With DD-RSH-CAM, we obtain for the Ga_Ge defect in Ge1 Si3 [P-4m2] (an ordered alloy) a nearest-neighbour distance dNN of Ga (neighbour: Si), charge 0 of 2.39 Å and a displacement of Ga from the lattice site in charge state 0 of 0.02 Å. Calculations on the Ga_C defect in 4H-carborundum [P6_3mc] (on the 2b site with 4 Si neighbours at a mean 1.88 Å) with r²SCAN (remark: this charge state isn't settled) yield a nearest-neighbour distance dNN of Ga (neighbour: Si), charge +2 of 2.24 Å, a displacement of Ga from the lattice site in charge state +2 of 0.01 Å, a nearest-neighbour distance dNN of Ga (neighbour: Si), charge +1 of 2.16 Å and a displacement of Ga from the lattice site in charge state +1 of 0.07 Å. With DD-RSH-CAM, we obtain for the Ga_Si defect in diamond cubic elemental silicon [Fd-3m] a nearest-neighbour distance dNN of Ga (neighbour: Si), charge 0 of 2.38 Å and a displacement of Ga from the lattice site in charge state 0 of 0.02 Å.